Calculated properties

At the B2GP-PLYP-D3(BJ)//ωB97X-D3(BJ) level, gaseous VCl (name: vanadium monochloride) (remark: not checked against measurements) shows an adiabatic ionization potential of 7.36 eV, an electron affinity (vertical) of 1.08 eV, an electron affinity E(optimized neutral) − E(optimized anion) of 1.14 eV and an anion VDE of 1.19 eV.
According to r2SCAN-D4//ωB97X-D3(BJ), gaseous FeCp(CO)2 (name: dicarbonyl(cyclopentadienyl)iron) has an adiabatic ionization potential of 7.40 eV.
At the B2GP-PLYP-D3(BJ)//ωB97X-D3(BJ) level, gaseous Ph (name: phenyl radical) shows an adiabatic ionization potential of 8.16 eV and an electron affinity E(optimized neutral) − E(optimized anion) of 1.06 eV.
At the PBE0-D3(BJ)//ωB97X-D3(BJ) level, gaseous SiH3OO (name: silylperoxyl radical) (remark: the ion is at best metastable) shows an adiabatic ionization potential of 9.36 eV.
According to CCSD(T)//ωB97X-D3(BJ), gaseous PtI3 (name: platinum triiodide) (remark: not checked against measurements; a ground state's spin is unsure) has an adiabatic ionization energy (rearranged cation) of 8.74 eV.
At the r2SCAN-D4//ωB97X-D3(BJ) level, gaseous GaF (name: gallium monofluoride) (remark: not checked against measurements) shows an adiabatic ionization potential of 10.48 eV.
At the PBE0-D3(BJ)//ωB97X-D3(BJ) level, gaseous c-C4H2F4 (name: 3,3,4,4-tetrafluorocyclobutene) (remark: not checked against measurements) shows an adiabatic ionization energy (rearranged cation) of 10.23 eV and an anion VDE of 0.95 eV.
At the ωB97M-V//ωB97X-D3(BJ) level, gaseous HOSFO (remark: not checked against measurements) shows an adiabatic ionization potential of 11.24 eV.
According to CCSD(T)//ωB97X-D3(BJ), gaseous AsH2(NHtBu) (name: (tert-butylamino)arsine) (remark: not checked against measurements; the ion is at best metastable) has an adiabatic ionization potential of 7.98 eV.
According to ωB97M-V//ωB97X-D3(BJ), gaseous CoF(NH2) (name: amidofluorocobalt) (remark: not checked against measurements; a ground state's spin is unsure) has an adiabatic ionization potential of 9.27 eV.
At the B2GP-PLYP-D3(BJ)//ωB97X-D3(BJ) level, gaseous CrCp (name: (cyclopentadienyl)chromium) (remark: this method's mean absolute error is over its lab check's limit) shows an adiabatic ionization potential of 6.31 eV.
At the CCSD(T)//ωB97X-D3(BJ) level, gaseous Zn(iPr)2 (name: diisopropylzinc) (remark: not checked against measurements) shows an adiabatic ionization potential of 7.72 eV.